Calculated properties

NiSiO3 (R-3), (0001) surface | r²SCAN+U | surface energy 1.09 J/m2
Be7SiN6 (R-3m), (0001) surface | r2SCAN | surface energy 0.92 J/m2
Th₄As₅S₃(001) (P4mm) | r²SCAN+rVV10 | surface energy 0.77 J/m2
Rb3ReO5 (P21/c), (210) surface | r2SCAN (remark: perhaps lowered by a distortion) | surface energy 0.28 J/m2